Simulation summary

o-triiron boride; r2SCAN; 3d-projected electron count per Fe site in the occupied bands: 6.7; mean energy of the filled iron 3d states measured from the Fermi level: -2.86 eV; 2p-projected electron count per B site in the occupied bands: 2.8; mean energy of the filled boron 2p states measured from the Fermi level: -4.53 eV
ScIrH3 (scandium iridium hydride) (space group Cmcm, #63); r2SCAN; 3d-projected electron count per Sc site in the occupied bands: 1.8; mean energy of the filled scandium 3d states measured from the Fermi level: -3.87 eV; 5d-projected electron count per Ir site in the occupied bands: 8.0; mean energy of the filled iridium 5d states measured from the Fermi level: -3.79 eV; 1s-projected electron count per H site in the occupied bands: 1.2; mean energy of the filled hydrogen 1s states measured from the Fermi level: -6.90 eV
RbLaO2 (space group R-3m); r2SCAN; 4p-projected electron count per Rb site in the occupied bands: 5.9; occupied Rb 4p band center relative to the valence band maximum: -10.05 eV; 5d-projected electron count per La site in the occupied bands: 1.2; occupied La 5d band center relative to the valence band maximum: -1.33 eV; 4f-projected electron count per La site in the occupied bands: 0.2; occupied La 4f band center relative to the valence band maximum: -0.51 eV
La6Os2PtBr3 (lanthanum osmium platinum bromide) (space group C2/m, #12); r2SCAN+rVV10; 5d-projected electron count per La site in the occupied bands: 2.0; mean energy of the filled lanthanum 5d states measured from the Fermi level: -2.27 eV; 4f-projected electron count per La site in the occupied bands: 0.2; mean energy of the filled lanthanum 4f states measured from the Fermi level: -2.00 eV; 5d-projected electron count per Os site in the occupied bands: 7.1; mean energy of the filled osmium 5d states measured from the Fermi level: -1.87 eV
BaCo2Sn8 intermetallic (space group Cccm, #66); r2SCAN; 5p-projected electron count per Ba site in the occupied bands: 6.0; mean energy of the filled barium 5p states measured from the Fermi level: -14.15 eV; 3d-projected electron count per Co site in the occupied bands: 8.1; mean energy of the filled cobalt 3d states measured from the Fermi level: -1.64 eV; 5s-projected electron count per Sn site in the occupied bands: 1.5; mean energy of the filled tin 5s states measured from the Fermi level: -7.12 eV
Tb3Ir2Ge3 (space group Cmcm); r2SCAN; 4p-projected electron count per Ge site in the occupied bands: 2.9; mean energy of the filled germanium 4p states measured from the Fermi level: -3.13 eV
RbOsHBr6 (space group P1, #1); r2SCAN+rVV10; 4p-projected electron count per Rb site in the occupied bands: 6.0; occupied Rb 4p band center relative to the valence band maximum: -10.43 eV; 5d-projected electron count per Os site in the occupied bands: 6.3; occupied Os 5d band center relative to the valence band maximum: -3.13 eV; 1s-projected electron count per H site in the occupied bands: 0.6; occupied H 1s band center relative to the valence band maximum: -6.74 eV
SbO2F (space group C2/c, #15); r2SCAN; 2p-projected electron count per F site in the occupied bands: 5.6; occupied F 2p band center relative to the valence band maximum: -4.59 eV
CaLa2Cu9 intermetallic (space group R-3m, #166); r2SCAN; 5d-projected electron count per La site in the occupied bands: 2.7; mean energy of the filled lanthanum 5d states measured from the Fermi level: -2.48 eV; 4f-projected electron count per La site in the occupied bands: 0.2; mean energy of the filled lanthanum 4f states measured from the Fermi level: -1.95 eV; 3d-projected electron count per Cu site in the occupied bands: 9.7; mean energy of the filled copper 3d states measured from the Fermi level: -3.19 eV
Hf2NbSe6 (space group C2/m); r2SCAN+rVV10; 5d-projected electron count per Hf site in the occupied bands: 2.7; 4d-projected electron count per Nb site in the occupied bands: 3.9; 4p-projected electron count per Se site in the occupied bands: 4.4; mean energy of the filled selenium 4p states measured from the Fermi level: -3.23 eV
HfNi15Al4 intermetallic (space group P4/mmm, #123); r2SCAN; 5d-projected electron count per Hf site in the occupied bands: 3.3; mean energy of the filled hafnium 5d states measured from the Fermi level: -3.26 eV; 3d-projected electron count per Ni site in the occupied bands: 8.9; mean energy of the filled nickel 3d states measured from the Fermi level: -2.04 eV; 3p-projected electron count per Al site in the occupied bands: 2.4; mean energy of the filled aluminum 3p states measured from the Fermi level: -4.32 eV
La6Ge3I5 (space group C2/m, #12); r2SCAN+rVV10; 4p-projected electron count per Ge site in the occupied bands: 3.1; mean energy of the filled germanium 4p states measured from the Fermi level: -1.30 eV; 5p-projected electron count per I site in the occupied bands: 5.2; mean energy of the filled iodine 5p states measured from the Fermi level: -4.20 eV
V5Zn2 intermetallic (space group I4/mmm, #139); r2SCAN; 3d-projected electron count per V site in the occupied bands: 4.0; mean energy of the filled vanadium 3d states measured from the Fermi level: -1.68 eV; 3d-projected electron count per Zn site in the occupied bands: 10; mean energy of the filled zinc 3d states measured from the Fermi level: -7.59 eV
Ba3MgTaNbO9 (space group P3m1, #156); r2SCAN; 2p-projected electron count per O site in the occupied bands: 5.1; occupied O 2p band center relative to the valence band maximum: -1.85 eV
TlCaCdBr5 (thallium calcium cadmium bromide) (space group C2/c, #15); r2SCAN+rVV10; 6s-projected electron count per Tl site in the occupied bands: 2.0; occupied Tl 6s band center relative to the valence band maximum: -3.11 eV; 6p-projected electron count per Tl site in the occupied bands: 0.8; 4d-projected electron count per Cd site in the occupied bands: 10; occupied Cd 4d band center relative to the valence band maximum: -7.19 eV; 4p-projected electron count per Br site in the occupied bands: 5.6
CaZnMn(AsO4)2(OH)·H2O (space group P1, #1); r2SCAN+U; 4s-projected electron count per As site in the occupied bands: 0.5; occupied As 4s band center relative to the valence band maximum: -9.01 eV; 4p-projected electron count per As site in the occupied bands: 1.2; occupied As 4p band center relative to the valence band maximum: -5.14 eV; 2p-projected electron count per O site in the occupied bands: 5.1; occupied O 2p band center relative to the valence band maximum: -3.22 eV
Sc6Zr2Ti intermetallic (space group P4_2/mnm, #136); r2SCAN; 3d-projected electron count per Sc site in the occupied bands: 1.8; mean energy of the filled scandium 3d states measured from the Fermi level: -0.99 eV; 4d-projected electron count per Zr site in the occupied bands: 3.4; mean energy of the filled zirconium 4d states measured from the Fermi level: -1.05 eV; 3d-projected electron count per Ti site in the occupied bands: 2.8; mean energy of the filled titanium 3d states measured from the Fermi level: -0.95 eV
Y2NiAu3 intermetallic (space group Pmm2, #25); r2SCAN; 4d-projected electron count per Y site in the occupied bands: 2.1; mean energy of the filled yttrium 4d states measured from the Fermi level: -2.79 eV; 3d-projected electron count per Ni site in the occupied bands: 8.9; mean energy of the filled nickel 3d states measured from the Fermi level: -1.30 eV; 5d-projected electron count per Au site in the occupied bands: 9.6; mean energy of the filled gold 5d states measured from the Fermi level: -4.94 eV
YMn6In6 intermetallic (space group Imm2, #44); r2SCAN; 5p-projected electron count per In site in the occupied bands: 2.5; mean energy of the filled indium 5p states measured from the Fermi level: -3.10 eV
Hf5AlSn2 intermetallic (space group I4/mcm, #140); r2SCAN; 5d-projected electron count per Hf site in the occupied bands: 3.1; mean energy of the filled hafnium 5d states measured from the Fermi level: -1.65 eV; 3p-projected electron count per Al site in the occupied bands: 2.4; mean energy of the filled aluminum 3p states measured from the Fermi level: -2.51 eV; 5s-projected electron count per Sn site in the occupied bands: 1.2; mean energy of the filled tin 5s states measured from the Fermi level: -8.08 eV
Cs6ZnFeO5 (space group Cm); r2SCAN+U+rVV10; 2p-projected electron count per O site in the occupied bands: 5.3; occupied O 2p band center relative to the valence band maximum: -1.81 eV
Rb2Pb2Se2S (space group C2/m, #12); r2SCAN+rVV10; 4p-projected electron count per Rb site in the occupied bands: 6.0; occupied Rb 4p band center relative to the valence band maximum: -11.10 eV; 6s-projected electron count per Pb site in the occupied bands: 1.9; occupied Pb 6s band center relative to the valence band maximum: -7.42 eV; 6p-projected electron count per Pb site in the occupied bands: 1.7; 4p-projected electron count per Se site in the occupied bands: 4.8
Rb2Co(H2P2O7)2·2H2O (space group P-1); r2SCAN+U; 3p-projected electron count per P site in the occupied bands: 1.1; occupied P 3p band center relative to the valence band maximum: -6.26 eV; 2p-projected electron count per O site in the occupied bands: 5.0; occupied O 2p band center relative to the valence band maximum: -3.94 eV
Na6Au2Ga (space group R-3m); r2SCAN; 5d-projected electron count per Au site in the occupied bands: 9.8; mean energy of the filled gold 5d states measured from the Fermi level: -4.40 eV; 4s-projected electron count per Ga site in the occupied bands: 1.6; mean energy of the filled gallium 4s states measured from the Fermi level: -5.97 eV; 4p-projected electron count per Ga site in the occupied bands: 2.7; mean energy of the filled gallium 4p states measured from the Fermi level: -1.97 eV
Zr3CoAs2 (space group Pnma); r2SCAN; 4d-projected electron count per Zr site in the occupied bands: 3.2; mean energy of the filled zirconium 4d states measured from the Fermi level: -2.38 eV; 3d-projected electron count per Co site in the occupied bands: 7.9; mean energy of the filled cobalt 3d states measured from the Fermi level: -2.12 eV; 4s-projected electron count per As site in the occupied bands: 1.5; mean energy of the filled arsenic 4s states measured from the Fermi level: -12.19 eV
C8H6F3N5O2 (space group P-1); r2SCAN+rVV10; 2p-projected electron count per N site in the occupied bands: 3.4; occupied N 2p band center relative to the valence band maximum: -4.51 eV; 2p-projected electron count per F site in the occupied bands: 5.1; occupied F 2p band center relative to the valence band maximum: -5.19 eV
Ca2AgIn intermetallic (space group Fm-3m, #225); r2SCAN; 4d-projected electron count per Ag site in the occupied bands: 9.9; mean energy of the filled silver 4d states measured from the Fermi level: -4.62 eV; 5s-projected electron count per In site in the occupied bands: 1.6; mean energy of the filled indium 5s states measured from the Fermi level: -5.27 eV; 5p-projected electron count per In site in the occupied bands: 3.4; mean energy of the filled indium 5p states measured from the Fermi level: -1.18 eV
MnTeSe4 (space group C2/m); r2SCAN+rVV10; 3d-projected electron count per Mn site in the occupied bands: 5.3; mean energy of the filled manganese 3d states measured from the Fermi level: -3.64 eV; 5s-projected electron count per Te site in the occupied bands: 1.9; mean energy of the filled tellurium 5s states measured from the Fermi level: -11.86 eV; 5p-projected electron count per Te site in the occupied bands: 3.2; 4p-projected electron count per Se site in the occupied bands: 4.4
ZrCuIn intermetallic (space group F-43m, #216); r2SCAN; 5p-projected electron count per In site in the occupied bands: 2.6; mean energy of the filled indium 5p states measured from the Fermi level: -2.02 eV
Sc5SbSe4 (space group Immm, #71); r2SCAN; 4p-projected electron count per Se site in the occupied bands: 4.8; mean energy of the filled selenium 4p states measured from the Fermi level: -5.22 eV
NiPd2O2(SeO4) (space group C2/c, #15); r2SCAN+U; 3d-projected electron count per Ni site in the occupied bands: 8.2; occupied Ni 3d band center relative to the valence band maximum: -3.62 eV; 4d-projected electron count per Pd site in the occupied bands: 8.1; occupied Pd 4d band center relative to the valence band maximum: -3.48 eV; 4p-projected electron count per Se site in the occupied bands: 2.1; occupied Se 4p band center relative to the valence band maximum: -6.14 eV
Ba4MnSb3O12 (space group Im-3m, #229); r2SCAN+U; 5p-projected electron count per Sb site in the occupied bands: 1.1; mean energy of the filled antimony 5p states measured from the Fermi level: -7.39 eV; 2p-projected electron count per O site in the occupied bands: 5.1; mean energy of the filled oxygen 2p states measured from the Fermi level: -4.88 eV